DFT results

Al₇BN₈ (space group Cm), Ag incorporated on the B sublattice (Ag_B), atomically ordered alloy by HSE06 -> nearest-neighbour Ag–N distance, charge state +1 2.14 Å, displacement of Ag from the lattice site in charge state +1 0.11 Å, nearest-neighbour Ag–N distance, charge state 0 2.16 Å, displacement of Ag from the lattice site in charge state 0 0.20 Å, nearest-neighbour Ag–N distance, charge state -1 2.16 Å, displacement of Ag from the lattice site in charge state -1 0.14 Å